{"formula": "Cl2SeSn2", "sg": "R-3m", "xc": "r2SCAN+rVV10", "theoretical least direct gap with spin-orbit coupling [eV]": 1.11}
{"formula": "Sr2InIO6", "sg": "C2/m", "xc": "r²SCAN", "theoretical least direct gap with spin-orbit coupling [eV]": 2.11}
{"formula": "Cl6InNaTh", "sg": "P-31c", "xc": "r2SCAN+rVV10", "theoretical least direct gap with spin-orbit coupling [eV]": 3.36}
{"formula": "I8K3Na3Sn", "sg": "R-3m", "xc": "r2SCAN+rVV10", "theoretical least direct gap with spin-orbit coupling [eV]": 3.10}
{"formula": "F8HfLi2Pb", "sg": "I-4", "xc": "r²SCAN", "theoretical least direct gap with spin-orbit coupling [eV]": 5.65}
{"formula": "Br6TaTl", "sg": "C2/c", "xc": "r2SCAN+rVV10", "theoretical least direct gap with spin-orbit coupling [eV]": 1.87}
{"formula": "Cl10NRb3Ta2", "sg": "I4/mmm", "xc": "r2SCAN+rVV10", "theoretical least direct gap with spin-orbit coupling [eV]": 2.94}
{"formula": "TlAgTiBr6", "sg": "P312", "xc": "r2SCAN+rVV10", "theoretical least direct gap with spin-orbit coupling [eV]": 0.92}
{"formula": "BiCs3La2Te6", "sg": "C2/m", "xc": "r2SCAN+rVV10", "theoretical least direct gap with spin-orbit coupling [eV]": 1.74}
{"formula": "F6PtRbTl", "sg": "P312", "xc": "r²SCAN", "theoretical least direct gap with spin-orbit coupling [eV]": 2.71}
{"formula": "IrPTe", "sg": "Pmn2_1", "xc": "r²SCAN", "theoretical least direct gap with spin-orbit coupling [eV]": 1.18}
{"formula": "BiBr6Cs2Li", "sg": "Fm-3m", "xc": "r2SCAN+rVV10", "theoretical least direct gap with spin-orbit coupling [eV]": 2.59}
{"formula": "GaHTe", "sg": "Cm", "xc": "r2SCAN+rVV10", "theoretical least direct gap with spin-orbit coupling [eV]": 2.03}
{"formula": "NaO5PaTi", "sg": "C2/c", "xc": "r²SCAN", "theoretical least direct gap with spin-orbit coupling [eV]": 3.54}
{"formula": "Ba2N3Ta", "sg": "Cmce", "xc": "r²SCAN", "theoretical least direct gap with spin-orbit coupling [eV]": 2.31}
{"formula": "KTlCaCl4", "sg": "I4mm", "xc": "r2SCAN+rVV10", "theoretical least direct gap with spin-orbit coupling [eV]": 4.36}
{"formula": "C15H19IN2O4S2", "sg": "P1", "xc": "r2SCAN+rVV10", "theoretical least direct gap with spin-orbit coupling [eV]": 2.48}
{"formula": "Br2F6NbTl3", "sg": "P-3m1", "xc": "r²SCAN", "theoretical least direct gap with spin-orbit coupling [eV]": 2.22}
{"formula": "Be2K3O6Pa", "sg": "P-3m1", "xc": "r²SCAN", "theoretical least direct gap with spin-orbit coupling [eV]": 3.45}
{"formula": "ordered In0.25Al0.75Sb", "sg": "P-43m", "xc": "r2SCAN+rVV10", "theoretical least direct gap with spin-orbit coupling [eV]": 0.97}
{"formula": "Li3O8PtRh3", "sg": "R-3m", "xc": "r²SCAN", "theoretical least direct gap with spin-orbit coupling [eV]": 1.81}
{"formula": "Br4I2Rb2Te", "sg": "I4/m", "xc": "r2SCAN+rVV10", "theoretical least direct gap with spin-orbit coupling [eV]": 2.07}
{"formula": "Br6GaPa", "sg": "C2/m", "xc": "r2SCAN+rVV10", "theoretical least direct gap with spin-orbit coupling [eV]": 1.28}
{"formula": "CdCs2HfS4", "sg": "Fddd", "xc": "r2SCAN+rVV10", "theoretical least direct gap with spin-orbit coupling [eV]": 3.42}